First-principles data

F_O at the 180° domain wall on (010) in polar orthorhombic HfO2 (space group Pca2_1) (DW: locally Pbca (tetragonal pattern inverted, polar layers in register), charge: +1, defect position in nonpolar parent cell: (0.25, 0.75, 0.25), site: 3-fold O, DW area per defect: 53 Å²) was studied in r2SCAN+rVV10, where its minimum bond length at F in the minimum-energy configuration at the domain wall equals 2.14 Å, its AIM charge of F (Bader partitioning) at its optimal site at the domain wall equals -0.82 e, its minimum bond length at F in the domain where the defect is lowest in energy equals 2.14 Å and its AIM charge of F (Bader partitioning) in the domain of lowest energy equals -0.82 e.